wurtzite GaN with Ca on 16.7% of the cation sites and Zr on 16.7% of the cation sites (stress-free, one quasi-random Ga32Ca8Zr8N48 cell) was studied in HSE06 on r²SCAN+rVV10 geometries (remark: this method missed its lab check), where its calculated band-gap energy (counting any defect levels) equals 2.49 eV.

monoclinic (P21/c) Hf0.75Zr0.25O2 with uncompensated vacancies on 3.12% of the O sites (stress-free, one quasi-random Hf24Zr8O62 cell) was studied in LDA (remark: not checked against measurements), where its calculated band-gap energy (counting any defect levels) equals 0.87 eV.

Within PBEsol, P42/nmc ZrO2 containing 12.5 cation% Y, 6.25 cation% Si and compensating vacancies on 3.12% of O sites (no applied stress, one SQS realization with cell contents Zr26Y4Si2O62) (remark: not checked against measurements) is found to have a calculated band-gap energy (counting any defect levels) of 3.91 eV.

a 5-layer stack of WS2 in AbA BcB CbC AcA CbC stacking (sites lettered from the bottom, anions in capitals) was studied in HSE06 on r²SCAN+rVV10 geometries (remark: not checked against measurements), where its calculated band-gap energy equals 1.69 eV.

Within HSE06 on r²SCAN+rVV10 geometries, Ti-doped tetragonal HfO2 (P42/nmc) with 18.8% of the cation sites substituted (no applied stress, one SQS realization with cell contents Hf26Ti6O64) (remark: not checked against measurements; the tetragonal cell is distorted, and is tetragonal only on average) is found to have a calculated band-gap energy (counting any defect levels) of 4.72 eV.

Within HSE06 on r²SCAN+rVV10 geometries, La- and Ta-codoped o-ZrO2 (Pca2₁), La at 3.12% and Ta at 3.12% of the cation sublattice (no applied stress, Zr30LaTaO64 quasirandom supercell (one configuration), homogeneous reversal via polar-spacer layer interchange) (remark: the band's highest image may be no saddle; another path to the same state is lower) is found to have a calculated band-gap energy (at the transition state) of 5.78 eV.

Within HSE06 on r²SCAN+rVV10 geometries, polar o-phase (Pca21) HfO2 containing uncompensated O vacancies at a site concentration of 1.56% ((001) film under 0% biaxial epitaxial strain, Hf32O63 cell) (remark: not checked against measurements) is found to have a calculated band-gap energy (counting any defect levels) of 2.75 eV.

anatase-phase TiO2 in which 1 Be and 2 Ta replace Ti atoms in a cell of 8 formula units (lowest-energy configuration found, zero stress, space group P1) was studied in HSE06 on r²SCAN+rVV10 geometries (remark: not checked against measurements), where its calculated band-gap energy equals 3.80 eV.

Within r²SCAN+rVV10, perovskite SrTiO3 with 1 Zn for Ti and 2 Nb for Ti in 8 formula units (lowest arrangement found, stress-free, space group P1) (remark: not checked against measurements; functionals give different space groups) is found to have a calculated band-gap energy of 1.76 eV.

zincblende GaN with 58.3% Sc cation substitution (no applied stress, one SQS realization with cell contents Sc28Ga20N48) was studied in HSE06 on r²SCAN+rVV10 geometries (remark: this method missed its lab check), where its calculated band-gap energy (counting any defect levels) equals 3.87 eV.

wurtzite AlN with Zr on 6.25% of the cation sites and compensating vacancies on 2.08% of the cation sites (stress-free, one quasi-random Al44Zr3N48 cell, lowest unconstrained path found for polarization reversal in 48 formula units) was studied in HSE06 on r²SCAN+rVV10 geometries, where its calculated band-gap energy (at the transition state) equals 3.48 eV.

Within HSE06 on r²SCAN+rVV10 geometries, the polar Pca2₁ phase of HfO2 with 3.12 cat.% Sr and compensating vacancies on 1.56% of O sites (fully relaxed, one Hf31SrO63 SQS, lowest unconstrained polarization switching pathway found for 32 f.u.) is found to have a calculated band-gap energy (at the transition state) of 5.43 eV.

Within HSE06 on r²SCAN+rVV10 geometries, wurtzite GaN with Ca on 16.7% of the cation sites and Si on 16.7% of the cation sites (stress-free, one quasi-random Ga32Ca8Si8N48 cell, uniform polarization reversal through the layered hexagonal structure) is found to have a calculated band-gap energy (at the transition state) of 2.20 eV.

the 180° polarization domain wall on (31-40) in wurtzite-structure CdS (at +3% biaxial strain transverse to the polar axis, IDB* domain wall, kink-to-kink distance 3½ cells, step carried by the kinks already present) was studied in HSE06 on r²SCAN+rVV10 geometries (remark: not checked against measurements; small changes of the gap are unreliable), where its calculated band-gap energy (of a single domain, on the supercell's k-mesh) equals 2.05 eV, its calculated band-gap energy (with the walls, on the supercell's k-mesh) equals 2.05 eV, its valence band maximum relative to that of a single domain equals 0.02 eV and its conduction band minimum relative to that of a single domain equals 0.02 eV.

Within HSE06 on r²SCAN+rVV10 geometries, (W, N) co-doped rutile TiO2 with 1 W replacing Ti and 2 N replacing O in 8 formula units (stress-free Cm structure, most stable atomic arrangement found) (remark: not checked against measurements) is found to have a calculated band-gap energy of 3.12 eV.

Within rev-vdW-DF2 with spin-orbit coupling, a 5-layer stack of MoS2 in AbA BcB CbC BaB AbA stacking (stacking listed bottom to top, anions in uppercase) (remark: not checked against measurements) is found to have a calculated band-gap energy of 0.92 eV.

Within HSE06, wurtzite GaN with Lu on 4.17% of the cation sites (stress-free, one quasi-random Ga46Lu2N48 cell) (remark: this method missed its lab check) is found to have a calculated band-gap energy (counting any defect levels) of 3.24 eV.

Within HSE06 on r²SCAN+rVV10 geometries, aluminum- and fluorine-doped TiO2 of the α-PbO2 type (1 Al in place of titanium and 1 F in place of oxygen in 8 formula units) (lowest-energy configuration found, zero stress, space group P1) (remark: not checked against measurements; the α-PbO2-type cell's phonons weren't tested) is found to have a calculated band-gap energy of 4.25 eV.

Within r2SCAN, halite-type AlN with indium replacing 33.3% of the host cations (no applied stress, one SQS realization with cell contents Al32In16N48) (remark: the same calculation in HSE06 missed its lab check) is found to have a calculated band-gap energy (counting any defect levels) of 3.09 eV.

antipolar orthorhombic Pbca Hf0.5Zr0.5O2 with a cerium cation fraction of 25% (no applied stress, one SQS realization with cell contents Hf12Zr12Ce8O64) was studied in HSE06 on r²SCAN+rVV10 geometries (remark: not checked against measurements), where its calculated band-gap energy (counting any defect levels) equals 3.85 eV.

Within HSE06 on r²SCAN+rVV10 geometries, polar o-Hf0.5Zr0.5O2 with 6.25% of the cations replaced by Ce ((001) film, -2% biaxial strain, Hf15Zr15Ce2O64 SQS cell, homogeneous polarization switching via Pbcm with O crossing the cation planes) is found to have a calculated band-gap energy (at the transition state) of 3.98 eV.

Within HSE06 on r²SCAN+rVV10 geometries, P21/c ZrO2 co-doped with 6.25% La and 6.25% Y on the cation sublattice, charge-compensated by vacancies on 3.12% of O sites (no applied stress, one SQS realization with cell contents Zr28La2Y2O62) (remark: not checked against measurements) is found to have a calculated band-gap energy (counting any defect levels) of 5.33 eV.

Within DD-PBE0 on r²SCAN+rVV10 geometries, rutile-structured TiO2 with 1 aluminum substituted for titanium and 1 interstitially incorporated hydrogen per 8 formula units ((001) epilayer, -2% biaxial strain, most stable atomic arrangement identified, sp. gr. P1) (remark: not checked against measurements) is found to have a calculated band-gap energy of 3.50 eV.

Within HSE06, wurtzite GaN with Mg on 8.33% of the cation sites and Ta on 4.17% of the cation sites (stress-free, one quasi-random Ga42Mg4Ta2N48 cell) (remark: this method missed its lab check) is found to have a calculated band-gap energy (counting any defect levels) of 3.14 eV.

Within HSE06 on r²SCAN+rVV10 geometries, Y-substituted Pbca Hf0.5Zr0.5O2 (antipolar orthorhombic), Y/(all cations) = 6.25%, compensating O vacancy site fraction = 1.56% (polar-phase (111) in-plane lattice, ε∥ = 0%, this phase in its lowest-energy epitaxial orientation, single quasirandom Hf15Zr15Y2O63 supercell) (remark: not checked against measurements) is found to have a calculated band-gap energy (counting any defect levels) of 5.05 eV.

wurtzite Al0.75Sc0.25N with 25% Ga on the cation sublattice (no applied stress, one SQS realization with cell contents Al24Sc12Ga12N48) was studied in PBEsol (remark: the same calculation in HSE06 missed its lab check), where its calculated band-gap energy (counting any defect levels) equals 3.28 eV.

Hf0.5Zr0.5O2, tetragonal, S.G. P42/nmc, cation sites 6.25% Sc and 6.25% Ta (no applied stress, one SQS realization with cell contents Hf14Zr14Sc2Ta2O64) was studied in HSE06 (remark: not checked against measurements), where its calculated band-gap energy (counting any defect levels) equals 5.60 eV.

Within PBEsol, barium-doped ZrO2, monoclinic P21/c polymorph, 6.25% cation-site substitution, 3.12% of O sites vacant as compensation (polar-phase (001) in-plane lattice, ε∥ = -2%, this phase in its lowest-energy epitaxial orientation, single quasirandom Zr30Ba2O62 supercell) (remark: not checked against measurements) is found to have a calculated band-gap energy (counting any defect levels) of 3.71 eV.

Within HSE06 on r²SCAN+rVV10 geometries, non-polar orthorhombic (Pbcn) HfO2 with Zr on 50% of the cation sites, with the dopants filling adjacent cation planes in turn, normal to the polar phase's a axis (Hf16Zr16O64 cell at its equilibrium lattice parameters) is found to have a calculated band-gap energy (counting any defect levels) of 6.25 eV.

halite-type Ga0.75Sc0.25N with indium replacing 4.17% of the host cations (no applied stress, one SQS realization with cell contents Ga34Sc12In2N48) was studied in HSE06 on r²SCAN+rVV10 geometries (remark: this method missed its lab check), where its calculated band-gap energy (counting any defect levels) equals 2.60 eV.

Within HSE06, monoclinic (P21/c) ZrO2 with La on 3.12% of the cation sites, Gd on 3.12% of the cation sites and compensating vacancies on 1.56% of the O sites (stress-free, one quasi-random Zr30LaGdO63 cell) (remark: not checked against measurements; 4f levels left out) is found to have a calculated band-gap energy (counting any defect levels) of 5.05 eV.

Within r²SCAN+rVV10, monolayer SnSe in the SnS structure (under -4% biaxial strain, relaxed from a polar initial structure) (remark: not checked against measurements) is found to have a calculated band-gap energy of 1.10 eV.